DFT results

Formula, Theory, Hole barrier from the first layer into the second [eV], Computed first layer's gap [eV], Computed second layer's gap [eV]
In0.5Ga0.5P/In0.3125Al0.25Ga0.4375As0.1875P0.8125 on GaAs(001), HSE06 with spin–orbit coupling, 0.00489, 1.94, 2.06
Ge/ZnCdS (Zn fraction 0.1875) heterojunction on a (110) Ge substrate, HSE06 with spin–orbit coupling, 1.89, 0.716, 2.23